Simulation summary

Task: estimate the r2SCAN + T-matrix and Boltzmann transport result for Al at an interstitial site in 3C-SiC (defect charge +3, concentration 1e20 cm⁻³, carrier-phonon scattering not included) (remark: this method missed its lab check on dopants that give free carriers; the defect's scattering is probably a little low).
Answer: mean phonon-defect scattering rate (2 THz) 0.13 ns⁻¹, mean phonon-defect scattering rate (3 THz) 0.76 ns⁻¹, mean phonon-defect scattering rate (4 THz) 2.8 ns⁻¹, mean phonon-defect scattering rate (6 THz) 20 ns⁻¹, mean phonon-defect scattering rate (8 THz) 120 ns⁻¹ and mean phonon-defect scattering rate (12 THz) 200 ns⁻¹